| Formula | Space group | System | experiment | Method | Remark | E_form [eV per atom] |
|---|---|---|---|---|---|---|
| orthorhombic Zn3Pd4Mn | Pmmm | - | - | HSE06 | - | -0.7 |
| monoclinic BiSc6Se3 | P2_1/m | - | - | PBEsol | - | -1.1 |
| NiBi2F8 | C2/m | sheet, 1 layer | - | r2SCAN+rVV10 | not the ground state | -2.4 |
| PdTa2Te6 | C2/m | - | - | PET-OMAD-S (machine-learned potential) | doubtful: it includes the strain energy of another functional's geometry | -0.3 |
| TaTe2 | R3m | - | - | HSE06+D3(BJ) | doubtful: it includes the strain energy of another functional's geometry | -0.4 |
| Au4Cu4Ge | I4/mmm | - | - | PBEsol | - | 0.0 |
| baddeleyite-type TiO2 | P21/c | - | TiO2 (phase not stated): formation enthalpy -944.7 kJ/mol (298 K) | SCAN | doubtful: it includes the strain energy of another functional's geometry | -3.4 |
| tetragonal PdCo2Sc3 | P4/mmm | - | - | BEEF-vdW | doubtful: it includes the strain energy of another functional's geometry | -0.5 |